Computed values

Formula; Symmetry; System; Method; Result; measured
CuAu-ordered InGaSb2; P-4m2; -; GW (G0W0@HSE06); calculated electronic band gap 0.49 eV; Ga0.5In0.5Sb (alloy, F-43m): band gap 0.43 eV
CaRu2GaC; No. 63; -; r²SCAN; electronic DOS at the Fermi energy 0.64 per eV per atom; -
Fe4OF6; No. 15; -; r²SCAN+U; "minimum Fe–O interatomic distance 1.94 Å; minimum Fe–F interatomic distance 1.99 Å"; -
Rb3Ag2HAs4O14; No. 2; -; r²SCAN; formation enthalpy -1.34 eV per atom; -
Mg3NiGa3; No. 12; -; r²SCAN; "average volume of magnesium atoms by Bader partitioning 7.0 Å3; average volume of nickel atoms by Bader partitioning 20.3 Å3; average volume of gallium atoms by Bader partitioning 27.9 Å3"; -
MoPd2Au; R3m; -; r²SCAN; average volume per atom 15.7 A^3/atom; -
KCmNb6Cl18; No. 146; -; r²SCAN+rVV10; "minimum Nb–Cl interatomic distance 2.45 Å; closest curium–chlorine separation 2.69 Å; minimum K–Cl interatomic distance 3.37 Å"; -
Hf6ZrNb; Amm2; -; r²SCAN; "Zr-site V_zz -0.99 ×10²¹ V/m²; Zr quadrupolar asymmetry parameter η_Q 0.85; magnitude of C_Q(Zr) 4.22 MHz; highest-frequency Zr NQR line 1.14 MHz; Nb-site V_zz 3.50 ×10²¹ V/m²; Nb quadrupolar asymmetry parameter η_Q 0.05"; -
YMg11Al; No. 12; -; r²SCAN; worst-axis resistivity scaling figure of merit ρ_0 × λ 23.8 ×10⁻¹⁶ Ω m²; -
Ni4ZnSi; No. 12; -; r²SCAN; "width of the hyperbolic frequency range 0.00 eV; average interband ε₂ between 800 and 2500 nm 33"; -
Y4MgSe7; Cm; -; r²SCAN+rVV10; "electron effective mass along [010] 0.31 m0; m_e* (6° from [100]) 0.67 m0; effective mass of electrons at an angle of 6° to the normal of the ab plane 3.0 m0"; -
K2Al2O(OH)6; No. 41; -; r²SCAN; "per-atom electron population of the occupied K(3p) states 6.0; band center ε_3p − E_VBM of occupied K states -10.90 eV; per-atom electron population of the occupied Al(3p) states 0.7; band center ε_3p − E_VBM of occupied Al states -2.89 eV; per-atom electron population of the occupied O(2p) states 5.2; band center ε_2p − E_VBM of occupied O states -1.98 eV"; -
Zr4CSb2N; P-3m1; 121Sb Mössbauer spectrum; r²SCAN; "Sb isomer shift δ (vs. InSb) 0.64 mm/s; Sb quadrupole coupling constant 6.86 mm/s; Sb-site V_zz -15.7 ×10²¹ V/m²; Sb quadrupolar asymmetry parameter η_Q 0.00"; -
Y3CuGa2Al3; No. 189; -; r²SCAN; "ε″ (interband, 3 eV) 15; ε″ (interband, 5 eV) 7.6"; -
PdInGa5; No. 123; -; r²SCAN; formation enthalpy -0.05 eV per atom; -
LuBi(BO3)2; No. 148; -; r²SCAN shifted to the HSE06 gap + SOC; "ordinary refractive index at 589 nm 2.07; refractive index n_c at 589 nm 1.98"; -